Computed values

We ran DFT-r2SCAN on Bi at the Se position in tetragonal Ga2Se4Zn (P-42m, #111) (1/16 substitution) and found that its net spin magnetisation per cell is 1 μB and its maximum atom-resolved spin moment is 0.283 μB. When Cr at the vanadium position in D022 Pt3V (1/9 substitution) is calculated with DFT-PBEsol, the electronic density of states near the Fermi level (within about 0.4 eV) is 0.940 states/eV per atom, the near-E_F spin polarization is 15.22 %, the net spin magnetisation per cell is 5.18 μB and the maximum atom-resolved spin moment is 2.539 μB. When tetragonal FeMn2Ni2Pt (P4mm, #99) is calculated with DFT-HSE06, the calculated band gap E_g is 0.00 eV. When hexagonal Ga3Hf3NiRh2 (P-62m, #189) is calculated with DFT-HSE06, the calculated band gap E_g is 0.00 eV. We ran r²SCAN+rVV10 on Se substituting for Mo in ZnMoO4 (P2/c) (1 in 4) and found that its substitutional energy is 6.56 eV. When monoclinic BaSe3Si (C2/m, #12) is calculated with r²SCAN+SOC, the calculated direct gap E_g,dir is 2.757 eV. We ran DFT-r2SCAN on orthorhombic PdZn5(010) surface (Amm2, #38) (film thickness 7.0 Å) and found that its surface formation energy is 1.08 J/m2. We ran HSE03 on monoclinic Ga2NbV2(001) surface (C2/m, #12) (film thickness 14.5 Å) and found that its calculated band gap E_g is 0.00 eV. When a neutral Ga vacancy in orthorhombic Al2GaN5Sc2 (Imm2, #44) (cell size N_atoms = 50) is calculated with DFT (LDA), the net spin magnetisation per cell is 3 μB and the maximum atom-resolved spin moment is 0.790 μB. When monoclinic Ni5Ta (P2/m, #10) is calculated with DFT-PBEsol, the bulk modulus B is 237 GPa. When tetragonal AuMg3Zn2 (P4/mmm, #123) is calculated with DFT-r2SCAN, the calculated band gap E_g is 0.00 eV. When the (110) surface of Ti5Mo3 (P4/mmm) (9.0 Å film) is calculated with DFT-HSE06 (remark: doubtful: it includes the strain energy of another functional's geometry), the surface formation energy is 2.21 J/m2. When neutral antisite Pd on the Au sublattice (8-fold site) in hexagonal Au4PdSr (P-6m2, #187) (cell size N_atoms = 36) is calculated with DFT-r2SCAN, the average outward relaxation of the first-neighbor shell around the defect is -0.031 angstrom and the maximum atomic displacement in the host lattice is 0.054 angstrom. We ran r²SCAN+rVV10 on cubic O2W(110) surface (Fm-3m, #225) (film thickness 3.5 Å) and found that its calculated band gap E_g is 0.00 eV. We ran DFT-HSE06 on Pb at the Al position (14-fold site) in monoclinic Al8LuMn4 (C2/m, #12) (1/16 substitution) and found that its substitutional energy is 1.68 eV. When trigonal Al2BaO9Sr2Ti (P-3m1, #164) is calculated with DFT-PBEsol (remark: doubtful: the average over energy may be far from the value at the Fermi level itself, and can even change the other way), the electronic density of states near the Fermi level (within about 0.4 eV) is 0.626 states/eV per atom.